substitutional Cu on an In site with added H near the amorphous HfO₂/amorphous In₂O₃ interface, 3.2 angstroms inside the In₂O₃ (amorphous) from interface 1
functional: HSE06 hybrid DFT
remark: one site in one model; a metastable level; the glass itself may hold the carrier; includes a wider rearrangement of the stack; its depth differs with its charge; not checked against measurements
+2/+1 trap level above the valence band edge of amorphous In₂O₃: 1.18 eV